Calculated properties

compound, space group, case, functional, remark, result
Ba3Pd2Ga2, Immm, "(100) surface, 6.5 Å film", DFT (r2SCAN), -, work function φ 2.60 eV
Sc2In3Ga3N8, Cm, "neutral antisite In on the Ga sublattice (site 2 of 3), supercell size: 32 atoms", HSE12s, -, theoretical largest Eg near the Fermi energy 2.371 eV; theoretical HOMO-LUMO energy gap ΔEHL 2.371 eV
Cd6S5Se, P31m, "neutral Cd vacancy (site 2 of 3), 36-atom cell", DD-RSH-CAM, doubtful, total magnetic moment per cell 2 μ_B
Cr2Cu2SbS6, C2/m, -, DFT-PBEsol, doubtful, electron effective mass m* 0.61 m_0
(110) CsUAgSe3 surface, Cmcm, thickness t = 4.0 Å, hybrid DFT (HSE06), -, theoretical energy gap 2.14 eV
scheelite-type lanthanum orthoarsenate, -, "substitutional P impurity at the As site, 1 in every 10 substituted", DFT (LDA), doubtful: it includes the strain energy of another functional's geometry, ΔE_sub -4.14 eV
potassium iodate (KIO3), R3c, "substitutional Cd impurity at the K site, 1 in every 6 substituted", DFT (r2SCAN), -, unit-cell edge length a 6.082 angstrom; c-axis lattice parameter 16.41 angstrom; mean dopant–neighbour distance over the 6 closest atoms 2.397 angstrom; relative change in mean atomic volume -1.440 %
Ca2H3Br, P-3m1, -, MACE-MPA-0 (machine-learned potential), -, atomic volume 15.2 Å3/atom
Ta5CrC6, P-1, -, DFT-PBEsol, -, "near-Fermi-level density of states (DOS, window half-width ≈ 0.4 eV) 0.356 states/eV per atom; degree of spin polarisation around EF 11.45 %; maximum atom-resolved spin moment 1.587 μ_B"
AgMnO2, C2/m, "(010) surface, 8.6 Å film", DFT (r2SCAN), not the ground state, net magnetization 1.00 Bohr magnetons per atom
(100) ordered Mg0.4Cd0.6Te surface, Imm2, thickness t = 6.9 Å, hybrid DFT (HSE06), -, E_vac − E_CBM 3.29 eV
Ba2SrPd4Sn3, P-4m2, "neutral Sn monovacancy (5-fold site), 30-atom cell, μi = μi(pure element)", SG4, doubtful: it includes the strain energy of another functional's geometry, defect formation energy 2.84 eV